With r2SCAN on HSE06 geometries, we obtain for substitutional vanadium in diamond cubic silicon (q = 0, S = 1/2, near-D2d symmetry) (remark: the ground state is unsure; sensitive to the k-mesh) a net spin on all the Si atoms of -0.34 electrons and a net spin on all the V atoms of 1.34 electrons.